Simulation summary

* PH3 adsorbed on Co/Si-terminated CoSi2(110): rev-vdW-DF2 adsorption zero-point energy difference, adsorbed minus free state 0.1 eV, net Bader charge of the adsorbate 0.13 e, ΔΦ (after minus before adsorption) at one adsorbate per 1.21 nm² -0.46 eV, top harmonic vibrational frequency of the adsorbed species 2328 cm^-1
* SiF2* on Si-terminated NbSi2(10-12): rev-vdW-DF2 adsorption zero-point energy difference, adsorbed minus free state 0.05 eV, net Bader charge of the adsorbate -0.16 e, ΔΦ (after minus before adsorption) at one adsorbate per 1.53 nm² 0.14 eV, top harmonic vibrational frequency of the adsorbed species 852 cm^-1